{"compound": "monoclinic HfO₂", "system": "Cu_Hf defect, most stable geometry for each charge state", "method": "DD-r2SCAN", "remark": "the spin is unsure; the supercell may bias an open shell's anisotropy; not checked against measurements", "formation energy shift per percent of tensile biaxial (001) strain, q = -1, at EF = EV [meV/%]": 87, "dE^f/dε under [100] uniaxial tension, charge state -1, EF = EV [meV/%]": -31}
{"compound": "beta-Si₃N₄", "space_group": "#176", "system": "Si_N–V_N center, most stable geometry for each charge state", "method": "HSE06", "remark": "the supercell may bias an open shell's anisotropy; not checked against measurements", "formation energy shift per percent of tensile biaxial (001) strain, q = +1, at EF = EV [meV/%]": -409, "strain derivative of the defect formation energy for uniaxial stress along [100] (tensile strain positive), charge state +1, EF at the VBM, minimum over defect orientations [meV/%]": -176, "maximum strain derivative of the defect formation energy over orientations, uniaxial tension along [100], charge state +1, Fermi level at the VBM [meV/%]": -87}
{"compound": "Ga1 In1 O4 Zn1", "space_group": "#10", "system": "F_O–Li_Zn center, cation-ordered phase, lowest-total-energy configuration at each defect charge", "method": "DD-r2SCAN", "remark": "the supercell may bias an open shell's anisotropy; not checked against measurements", "formation energy shift per percent of tensile biaxial (001) strain, q = +2, at EF = EV [meV/%]": 66, "dE^f/dε under [100] uniaxial tension, charge state +2, EF = EV [meV/%]": -2}
{"compound": "θ-Al₂O₃", "system": "F_O–V_Al center, most stable geometry for each charge state", "method": "DD-r2SCAN", "remark": "the supercell may bias an open shell's anisotropy; not checked against measurements", "formation energy shift per percent of tensile biaxial (001) strain, q = -1, at EF = EV [meV/%]": 199, "dE^f/dε under [100] uniaxial tension, charge state -1, EF = EV [meV/%]": 7}